Ac3AgSnS7 (P63) by HSE → net magnetization 0.0 Bohr magnetons per atom
NbBr$_{4}$ (I4$_{1}$22), treated as non-magnetic by r2SCAN+rVV10 → theoretical lowest direct bandgap 0.94 eV
V(OH)$_{2}$ (P$\bar{3}$m1) by r2SCAN+rVV10 → net magnetization 0.0 Bohr magnetons per atom
Ba$_{4}$MnNbO$_{8}$ (Cmmm) by r2SCAN+U → E$_{form}$ -3.0 eV/atom
SrBCBr (Cmce) by r²SCAN → shear elastic modulus 32 GPa, modulus of elasticity 78 GPa
HS2O4Cl3 (P-1) by r2SCAN+rVV10 → net magnetization 0.0 Bohr magnetons per atom
Ti$_{2}$PdCu (Pmmn) by GGA-PBE → ρ$_{calc}$ 7.34 g/cm³, decomposition energy (negative if stable) 64 meV atom⁻¹, cohesive energy of the solid 4.76 eV/atom, DOS(E$_{F}$) 1.17 per eV per atom
La$_{2}$Ni$_{2}$Zn (Immm) by r²SCAN → net magnetization 0.0 Bohr magnetons per atom